First-principles data

LAK run on LaAuSb2 (P4/nmm) finished: elastic modulus C11 = 104 GPa, elastic modulus C12 = 39.2 GPa, elastic modulus C13 = 43.3 GPa, elastic modulus C33 = 79.1 GPa